1. dissociation of adsorbed CH₃I into adsorbed CH₃ and I on the Al/Sc-terminated Al₃Sc(111) surface: harmonic transition-state theory on RPBE//rev-vdW-DF2 log10 k_fwd (s⁻¹) at 200 °C 4.8, log10 k_fwd (s⁻¹) at 300 °C 6.2, log10 k_fwd (s⁻¹) at 400 °C 7.1, common logarithm of the rate constant of the back reaction in s⁻¹ per site, at 300 °C and unit coverages -4.5, log10 of the reactive sticking coefficient at 300 °C -7.3
2. AlN(10-10), with one NH2 on each top Al and one H on each top N, reaction N-H* + WF6 → N-WF5* + HF (first ligand exchange), 0.93 nm² cell: r²SCAN+rVV10 (remark: other bonds change too) transition-state Bader charge of the reacting H atom 0.59 e, transition-state Bader charge of the reacting W atom 3.24 e, transition-state Bader charge of the reacting F atom -0.72 e
3. freestanding (100)-oriented ZrO₂ thin film 8 cation layers thick, cut from the ferroelectric orthorhombic Pca2_1 phase, polar axis c, with 2 H2O taken up on each face per 26 Å² cell: r²SCAN+rVV10 (remark: the same calculation in HSE06 missed its lab check; sensitive to the arrangement of H; the k-mesh can miss a band edge) mean bulk-based ionization potential (IP) of the top and bottom surfaces 6.30 eV
4. La3In4Ge (I4/mcm), r2SCAN structure: r²SCAN + spin-orbit coupling ballistic-limit conductance per cross-sectional area, current crossing the (001) plane 0.243 ×10¹⁵ S/m², ballistic-limit conductance per cross-sectional area, current crossing the (100) plane 0.233 ×10¹⁵ S/m², ballistic-limit conductance per cross-sectional area, current crossing the (110) plane 0.231 ×10¹⁵ S/m², ballistic-limit conductance per cross-sectional area, current crossing the (101) plane 0.240 ×10¹⁵ S/m², ballistic-limit conductance per cross-sectional area, current crossing the (111) plane 0.232 ×10¹⁵ S/m²